Computed values

Within r2SCAN0, orthorhombic BeZnTe2 (No. 31) (+1.2% uniaxial strain along [001]) is found to have a theoretical direct gap Eg,dir of 3.588 eV.